Simulation summary

| Formula | Space group | Case | Method | Remark | VBM depth below vacuum [eV] |
|---|---|---|---|---|---|
| (010) monoclinic Al₂Ga₂NP₃ surface | Cm | 9.1-Å-thick slab | r2SCAN meta-GGA | doubtful: the cell isn't fully relaxed | 5.57 |
| SrCa2Te3 | Immm | (010) surface, 9.6 Å film | optB88-vdW | - | 4.75 |
| (110) orthorhombic O₃PbRb₂ surface | Pnma | 7.9-Å-thick slab | PBEsol+D3 | - | 3.88 |
| (001) monoclinic Al₃O₆Y surface | C2/c | 10.2-Å-thick slab | DFT-LDA | - | 6.45 |